Compound, Symmetry, Case, Method, Remark, Result
Fe4Co8SiGe3, Pm-3m, -, r²SCAN, -, N(E) within ~0.4 eV of E_F 0.315 states/eV per atom; spin polarization near the Fermi level -1.90 %; largest atomic spin magnetic moment 3.126 Bohr magnetons
Mo2STe3, "P3m1, no. 156", "P3m1 configuration, 18% heteroatomic pairs", rev-vdW-DF2, -, volume 23 A^3/atom
Co2AgAl, P4/mmm, on the lattice of Co2CuAl, r²SCAN, -, net magnetization 0.6 Bohr magnetons per atom
InAsF6, "R-3, no. 148", -, rSCAN, -, harmonic average of the effective mass of holes over crystal directions 3.628 m_e
MnRu5Co6, "Cmmm, no. 65", -, PBEsol, -, volume 12 A^3/atom
NaBaLaBr6, "P3, no. 143", -, r²SCAN, -, Voigt–Reuss–Hill shear modulus 13.80 GPa; Young's modulus (Voigt–Reuss–Hill average) 35.95 GPa; single-crystal elastic constant C11 45.17 GPa; single-crystal elastic constant C12 20.06 GPa; single-crystal elastic constant C13 25.03 GPa
L12 CoPt3, -, spin arrangement: tetrahedral, LDA, -, theoretical bandgap energy 0.0 eV
SmSeF, P4/nmm, -, r²SCAN, -, N(E) within ~0.2 eV of E_F 0.863 states/eV per atom; spin polarization near the Fermi level 86.48 %; largest atomic spin magnetic moment 5.049 Bohr magnetons
Na3VTe4, "I-43m, no. 217", -, HSE06, -, D_calc 4.228 g/cm3; average nearest-neighbor distance ⟨d_NN⟩ 2.774 Å; lattice parameter a 7.911 Å; mean bond length between the Na site and its 4 nearest neighbours 3.237 Å
CaLiGa3, I-4m2, "-4.5% uniaxial strain along [100], other dimensions held", OFR2, -, N(E) within ~0.2 eV of E_F 0.350 states/eV per atom
FeCo2Rh, "Pnma, no. 62", -, PET-OMat-S (machine-learned potential), -, elastic Debye temperature θ_D 388.4 K
ZrCu3S4, "P-43m, no. 215", -, OFR2, -, N(E) within ~0.2 eV of E_F 1.021 states/eV per atom
TaHf7N4, P3m1, +0.8% biaxial strain in the (0001) plane, mBEEF, -, theoretical bandgap energy 0.0 eV
Sc2BiSe, "Pmmn, no. 59", -, PET-MAD-S 1.6 (machine-learned potential), -, Voigt–Reuss–Hill shear modulus 36.69 GPa; Young's modulus (Voigt–Reuss–Hill average) 92.87 GPa; Poisson's ratio (Voigt–Reuss–Hill average) 0.265; longitudinal wave speed c_L in a polycrystal 4.158 km/s; S-wave velocity of the polycrystalline material 2.349 km/s; elastic Debye temperature θ_D 271.2 K
TaCo6Ti5, "Cmmm, no. 65", -, PBEsol+SOC, -, theoretical bandgap energy 0.0 eV
PdPbS4, "P2/m, no. 10", -, optPBE-vdW, doubtful: it includes the strain energy of another functional's geometry, E_form -0.2 eV atom⁻¹